gaseous BBr3(thf), name: tribromo(tetrahydrofuran)boron by ωB97M-V without VV10//ωB97X-D3(BJ) (remark: not checked against measurements) → average static electronic dipole polarizability 19.0 Å3
gaseous TaCl4(OiPr), name: tetrachloro(isopropoxo)tantalum by ωB97M-V without VV10//ωB97X-D3(BJ) (remark: not checked against measurements) → average static electronic dipole polarizability 21.4 Å3
gaseous IrCl(OH), name: chloro(hydroxo)iridium by ωB97M-V without VV10//ωB97X-D3(BJ) (remark: not checked against measurements) → average static electronic dipole polarizability 8.71 Å3
gaseous SnF, name: tin monofluoride by ωB97M-V without VV10//ωB97X-D3(BJ) (remark: not checked against measurements) → average static electronic dipole polarizability 7.00 Å3
gaseous InMe(NH3), name: ammine(methyl)indium by ωB97M-V without VV10//ωB97X-D3(BJ) (remark: not checked against measurements) → average static electronic dipole polarizability 12.7 Å3
gaseous Ru(CO)3(NH3), name: amminetricarbonylruthenium by ωB97M-V without VV10//ωB97X-D3(BJ) (remark: not checked against measurements) → average static electronic dipole polarizability 14.8 Å3
gaseous SeO2Cl2, name: dichlorodioxoselenium by ωB97M-V without VV10//ωB97X-D3(BJ) (remark: not checked against measurements) → average static electronic dipole polarizability 9.77 Å3
gaseous PPhCl2, name: dichloro(phenyl)phosphine by ωB97M-V without VV10//ωB97X-D3(BJ) (remark: not checked against measurements) → average static electronic dipole polarizability 18.5 Å3
gaseous Ga(OAc)2, name: bis(acetato)gallium by ωB97M-V without VV10//ωB97X-D3(BJ) (remark: not checked against measurements) → average static electronic dipole polarizability 13.4 Å3
gaseous ZrCl2(OMe)2, name: dichlorodimethoxozirconium by ωB97M-V without VV10//ωB97X-D3(BJ) (remark: not checked against measurements) → average static electronic dipole polarizability 15.7 Å3
gaseous Nb(NtBu)(OH)3, name: (tert-butylimido)trihydroxoniobium by ωB97M-V without VV10//ωB97X-D3(BJ) (remark: not checked against measurements) → average static electronic dipole polarizability 16.8 Å3
gaseous InMe2(PH3), name: dimethyl(phosphine)indium by ωB97M-V without VV10//ωB97X-D3(BJ) (remark: not checked against measurements) → average static electronic dipole polarizability 16.9 Å3
gaseous In(CH2tBu)Cl2, name: dichloro(neopentyl)indium by ωB97M-V without VV10//ωB97X-D3(BJ) (remark: not checked against measurements) → average static electronic dipole polarizability 18.9 Å3
gaseous Mg(OH)(OMe), name: hydroxo(methoxo)magnesium by ωB97M-V without VV10//ωB97X-D3(BJ) (remark: not checked against measurements) → average static electronic dipole polarizability 6.27 Å3
gaseous ZrF3, name: zirconium trifluoride by ωB97M-V without VV10//ωB97X-D3(BJ) (remark: not checked against measurements) → average static electronic dipole polarizability 6.65 Å3
gaseous Ni(CO)3(SMe2), name: tricarbonyl(dimethyl sulfide)nickel by ωB97M-V without VV10//ωB97X-D3(BJ) (remark: not checked against measurements) → average static electronic dipole polarizability 18.0 Å3
gaseous Zr(NEtMe)4, name: tetrakis(ethylmethylamido)zirconium (TEMAZ) by ωB97M-V without VV10//ωB97X-D3(BJ) (remark: not checked against measurements) → average static electronic dipole polarizability 34.6 Å3
gaseous SiOF(OH), name: fluoro(hydroxo)oxosilicon by ωB97M-V without VV10//ωB97X-D3(BJ) (remark: not checked against measurements) → average static electronic dipole polarizability 4.53 Å3
gaseous ScBr2(NH2), name: amidodibromoscandium by ωB97M-V without VV10//ωB97X-D3(BJ) (remark: not checked against measurements) → average static electronic dipole polarizability 13.1 Å3
gaseous Mg(CF3)Cl, name: chloro(trifluoromethyl)magnesium by ωB97M-V without VV10//ωB97X-D3(BJ) (remark: not checked against measurements) → average static electronic dipole polarizability 7.78 Å3
gaseous Sn(CH2SiMe3)Cl3, name: trichloro(trimethylsilylmethyl)tin by ωB97M-V without VV10//ωB97X-D3(BJ) (remark: not checked against measurements) → average static electronic dipole polarizability 22.8 Å3
gaseous ZrOCl2, name: dichlorooxozirconium by ωB97M-V without VV10//ωB97X-D3(BJ) (remark: not checked against measurements) → average static electronic dipole polarizability 9.97 Å3
gaseous GaH2(OH), name: dihydrido(hydroxo)gallium by ωB97M-V without VV10//ωB97X-D3(BJ) (remark: not checked against measurements) → average static electronic dipole polarizability 5.16 Å3
gaseous GeMe3(NH2), name: aminotrimethylgermane by ωB97M-V without VV10//ωB97X-D3(BJ) (remark: not checked against measurements) → average static electronic dipole polarizability 11.8 Å3
gaseous Ga(SiH3)2, name: bis(silyl)gallium by ωB97M-V without VV10//ωB97X-D3(BJ) (remark: not checked against measurements) → average static electronic dipole polarizability 16.0 Å3
gaseous SnMe3(CH2SiMe3), name: trimethyl(trimethylsilylmethyl)tin by ωB97M-V without VV10//ωB97X-D3(BJ) (remark: not checked against measurements) → average static electronic dipole polarizability 22.8 Å3
gaseous Ru(CO)(N2), name: carbonyl(dinitrogen)ruthenium by ωB97M-V without VV10//ωB97X-D3(BJ) (remark: not checked against measurements) → average static electronic dipole polarizability 11.6 Å3
gaseous Mg(NHMe)2, name: bis(methylamido)magnesium by ωB97M-V without VV10//ωB97X-D3(BJ) (remark: not checked against measurements) → average static electronic dipole polarizability 10.4 Å3
gaseous SiEt(NMe2)3, name: tris(dimethylamino)(ethyl)silane by ωB97M-V without VV10//ωB97X-D3(BJ) (remark: not checked against measurements) → average static electronic dipole polarizability 22.2 Å3
gaseous MoH(CO)4, name: tetracarbonylhydridomolybdenum by ωB97M-V without VV10//ωB97X-D3(BJ) (remark: not checked against measurements) → average static electronic dipole polarizability 17.0 Å3
gaseous Si(iBu)F2, name: difluoro(isobutyl)silicon by ωB97M-V without VV10//ωB97X-D3(BJ) (remark: not checked against measurements) → average static electronic dipole polarizability 11.6 Å3
gaseous WF4Cl2, name: dichlorotetrafluorotungsten by ωB97M-V without VV10//ωB97X-D3(BJ) (remark: not checked against measurements) → average static electronic dipole polarizability 11.8 Å3